gas-phase dissociation SnCl2(OtBu) → SnCl2 + OtBu | r2SCAN-D4//ωB97X-D3(BJ) (remark: not checked against measurements) | bond dissociation energy at 0 K 1.45 eV
the gas-phase dissociation FeOCl → FeCl + O | B2GP-PLYP-D3(BJ)//ωB97X-D3(BJ) (remark: not checked against measurements; a ground state's spin is unsure) | bond dissociation energy at 0 K 4.63 eV
Al(CF3)3(g) dissociating to Al(CF3)2(g) and CF3(g) | B2GP-PLYP-D3(BJ)//ωB97X-D3(BJ) (remark: not checked against measurements) | bond dissociation energy at 0 K 3.11 eV
the gas-phase dissociation GeCl2(NHMe2) → GeCl2 + HNMe2 | ωB97M-V//ωB97X-D3(BJ) (remark: not checked against measurements) | bond dissociation energy at 0 K 1.14 eV
gas-phase bond fission of Ge(GeH3)Cl3 yielding Ge(GeH3)Cl2 + Cl | r2SCAN-D4//ωB97X-D3(BJ) (remark: not checked against measurements) | bond dissociation energy at 0 K 3.78 eV
gas-phase bond fission of SnCl2(C2H4) yielding SnCl(C2H4) + Cl | CCSD(T)//ωB97X-D3(BJ) (remark: not checked against measurements) | bond dissociation energy at 0 K 3.75 eV
gas-phase bond fission of SnH3F yielding SnH3 + F | CCSD(T)//ωB97X-D3(BJ) (remark: not checked against measurements) | bond dissociation energy at 0 K 5.05 eV
gas-phase bond fission of GeFBr2 yielding GeFBr + Br | PBE0-D3(BJ)//ωB97X-D3(BJ) (remark: not checked against measurements) | bond dissociation energy at 0 K 1.46 eV
gas-phase bond fission of WFCl3 yielding WCl3 + F | B2GP-PLYP-D3(BJ)//ωB97X-D3(BJ) (remark: not checked against measurements) | bond dissociation energy at 0 K 5.10 eV
gas-phase dissociation styrene → C8H7 (SMILES [CH]=Cc1ccccc1) + H | B2GP-PLYP-D3(BJ)//ωB97X-D3(BJ) (remark: not checked against measurements) | bond dissociation energy at 0 K 4.71 eV
gas-phase bond fission of MoO2FCl yielding MoO2F + Cl | PBE0-D3(BJ)//ωB97X-D3(BJ) (remark: not checked against measurements) | bond dissociation energy at 0 K 4.25 eV
Mo(CO)(PF3)(g) dissociating to Mo(CO)(g) and PF3(g) | ωB97M-V//ωB97X-D3(BJ) (remark: not checked against measurements; a ground state's spin is unsure) | bond dissociation energy at 0 K 1.45 eV
gas-phase bond fission of SiClI2 yielding SiClI + I | ωB97M-V//ωB97X-D3(BJ) (remark: not checked against measurements) | bond dissociation energy at 0 K 1.29 eV
ZrF2(OH)2(g) dissociating to ZrF2(OH)(g) and OH(g) | B2GP-PLYP-D3(BJ)//ωB97X-D3(BJ) (remark: not checked against measurements) | bond dissociation energy at 0 K 5.51 eV
GaH(NH2)(g) dissociating to GaH(g) and NH2(g) | CCSD(T)//ωB97X-D3(BJ) (remark: not checked against measurements) | bond dissociation energy at 0 K 2.16 eV
gas-phase dissociation SnMe3(dmp) → SnMe2(dmp) + CH3, dmp: 3-dimethylaminopropyl | r2SCAN-D4//ωB97X-D3(BJ) (remark: not checked against measurements) | bond dissociation energy at 0 K 2.60 eV
gas-phase bond fission of MoOBr4 yielding MoOBr3 + Br | B2GP-PLYP-D3(BJ)//ωB97X-D3(BJ) (remark: not checked against measurements) | bond dissociation energy at 0 K 1.61 eV
gas-phase bond fission of GeOBr yielding GeBr + O | CCSD(T)//ωB97X-D3(BJ) (remark: not checked against measurements) | bond dissociation energy at 0 K 4.11 eV
gas-phase dissociation Hthd → (CH3)3CC(OH)CHCO + tBu, parent molecule: 2,2,6,6-tetramethyl-3,5-heptanedione (enol) | r2SCAN-D4//ωB97X-D3(BJ) (remark: not checked against measurements) | bond dissociation energy at 0 K 3.23 eV
the gas-phase dissociation RuCpCl(CO) → RuCp(CO) + Cl | r2SCAN-D4//ωB97X-D3(BJ) (remark: not checked against measurements) | bond dissociation energy at 0 K 4.14 eV
gas-phase dissociation Te(NH2)(NEtMe) → Te(NEtMe) + NH2 | ωB97M-V//ωB97X-D3(BJ) (remark: not checked against measurements) | bond dissociation energy at 0 K 2.21 eV
the gas-phase dissociation SnMeF2 → SnMeF + F | ωB97M-V//ωB97X-D3(BJ) (remark: not checked against measurements) | bond dissociation energy at 0 K 3.55 eV
the gas-phase dissociation BF3(NCMe) → BF2(NCMe) + F, NCMe: acetonitrile | ωB97M-V//ωB97X-D3(BJ) (remark: not checked against measurements) | bond dissociation energy at 0 K 5.89 eV
CH3CF2(g) dissociating to CF2(g) and CH3(g), parent molecule: 1,1-difluoroethyl radical | CCSD(T)//ωB97X-D3(BJ) (remark: not checked against measurements) | bond dissociation energy at 0 K 2.48 eV